Calculated properties

| crystal | space group | functional | result |
|---|---|---|---|
| Ni2Te3O8 | C2/c | r2SCAN+U | heat of formation -1.23 eV atom⁻¹ |
| rhodium diselenide | Pnma | DFT-PBEsol | Drude plasma frequency in the a direction 1.5 eV; Drude plasma frequency along b 1.7 eV; Drude plasma energy ħω_p in the c direction 1.7 eV |